With PBEsol, we obtain for the band of the antisymmetric N-H stretch of weakly hydrogen-bonded NH2 bonded to Si (one mode per cell) at the reacting site before the step N-H* + SiHCl3 → N-SiHCl2* + HCl on NH2/NH-terminated β-Si3N4(0001) (6.0 NH2 nm⁻², 6.0 NH nm⁻²) (computational cell 1.5 nm² in area) (remark: not checked against measurements; rough, from few k-points) an infrared intensity (per cell, summed over both in-plane directions) of 36 km/mol.

Calculations on a C atom (bonded to 2 H, C and Ga; C-C 1.53 Å, C-Ga 1.99 Å) of intact adsorbed GaEt3 on bare, unpassivated (-111) surface of the monoclinic polymorph of ZrO2 (surface coverage 0.75 nm⁻²) with PBEsol ΔSCF on r²SCAN+rVV10 geometries (remark: its lab check passed, but had no case like this) yield a core-level C 1s binding energy (from the vacuum level of the adsorbate-free surface, calibrated to one measured line) of 288.34 eV.

Calculations on a single Sb atom adsorbed on Ru(10-10) with PBEsol yield a distance to the nearest Ru atom (at the easiest hop's saddle) of 2.51 Å, a height above the clean surface's outermost atom (at the easiest hop's saddle) of 1.67 Å, a Bader charge (at the easiest hop's saddle) of 0.16 e and a magnitude of its Hirshfeld spin moment (at the easiest hop's saddle) of 0.00 μB.

Calculations on the (V(Al) + H(i)) complex in theta-Al2O3 [C2/m] (charge -1, spin 1/2, on the Al site with 4 O at a mean 1.77 Å, about Cs symmetry, nucleus: Al with 4 O at 1.75 to 1.80 Å, 3.13 Å from the atom with the most spin, mean of 2 alike) with HSE06 yield a quadrupole coupling eQVzz/h of ²⁷Al of 5.79 MHz, a field-gradient asymmetry η of 0.43 and a net spin on the atom (in its Voronoi cell) of -0.001 electrons.

Calculations on Si-C bond breaking by NH2O⁻ in the water-solvated Si(OH)F2-CH3 cluster model of a low-permittivity organosilicate (associative pathway, 3 additional explicit waters, etchant concentration 1 mol/L) with ωB97M-V/SMD//B3LYP-D4 (remark: this method missed its lab check) yield an electronic energy of the reactant complex relative to the separated reactants of -91.4 kJ/mol, an electronic energy of the first transition state relative to the separated reactants (2 Si-O bonds form and H transfer) of 0.6 kJ/mol, an electronic energy of the intermediate relative to the separated reactants (adduct) of -56.2 kJ/mol, an electronic energy of the second transition state relative to the separated reactants (Si-C breaks and H transfer) of 21.9 kJ/mol and an electronic energy of the product complex relative to the separated reactants of -189.9 kJ/mol.

Calculations on the reaction SiHCl3* → SiCl3* + H* on Si-terminated Mo3Si(110) precovered with 8.9 Si per nm² (1.35 nm² cell) with rev-vdW-DF2 yield a Si-H distance in the transition state (breaking bond) of 1.60 Å, a magnitude of the transition state's imaginary frequency (rigid slab) of 85 cm-1, a net Bader charge on the adsorbate in the transition state of -0.19 e and a zero-point correction to the forward barrier of -0.05 eV.

With rev-vdW-DF2, we obtain for gaseous Er(bipy)(C6H9O2)3 (C6H9O2 has SMILES CCC(=O)C=C(C)[O-]) (from the P21/c structure with 4 formula units per primitive unit cell) a dipole moment of 6.09 D, a mean Er-O bond length of 2.288 Å and a mean Er-N bond length of 2.553 Å.

With r²SCAN+rVV10, we obtain for the reaction H2O(g) + Cl* → OH* + HCl(g) (exchange with a surface group; the molecule's H atom bonds to the surface group's Cl atom, and the rest of the molecule stays on the surface) at a surface Al atom on otherwise unpassivated AlN(10-10) surface (neighbouring N site occupied by H, cell area 1.23 nm²) (remark: not checked against measurements) an adsorption energy before reaction (negative if bound) of -0.02 eV, a reaction energy (from the separated reactants to the separated products) of 0.66 eV, a reaction energy (from the separated reactants to the adsorbed products, before desorption) of -0.15 eV and a desorption energy of the gaseous product of 0.81 eV.

With binary-encounter-Bethe (BEB) theory on Hartree-Fock orbitals with an ωB97M-V threshold, we obtain for gaseous ZnEt(OMe) (name: ethyl(methoxo)zinc) (remark: this method missed its lab check) a peak total electron-impact ionization cross section of 12.8 Å².

With LAK on r²SCAN geometries, we obtain for an O atom (bonded to 2 Ga and 1 Zn; 3.37 Å from the defect) at an O vacancy holding two H (charge 0; as two H on metals; the missing O was bonded to 2 Ga and 1 Zn; nearest metals Ga at 1.7 Å, Zn at 2.6 Å, Ga at 2.6 Å, Ga at 3.1 Å and Ga at 3.1 Å) in amorphous In-Ga-Zn oxide (In:Ga:Zn = 1:2:1) (remark: such values missed their lab check; a learned potential made the glass; includes a lasting rearrangement of the glass) a quadrupole coupling C_Q of ¹⁷O of 4.49 MHz.

With RPBE, we obtain for N impurity at the Σ9 (114)[1-10] symmetric tilt grain boundary in body-centered cubic W (0.85 nm² per solute atom) (remark: only its sign in r2SCAN was checked against measurements) a Rice-Wang change in the work of separation per solute atom (negative if embrittling) (solute left where the cleavage finds it) of -0.78 eV.

Calculations on IrF6* → IrF5* + F* on Ir(211) already carrying 3.7 × 10¹⁴ Si adatoms/cm² (slab area 1.09 × 10⁻¹⁴ cm² per cell) with RPBE//rev-vdW-DF2 (remark: further bonds break past the saddle; the top lies below the separated reactants or products) yield an energy of the transition state relative to the gas-phase reactant of -2.83 eV.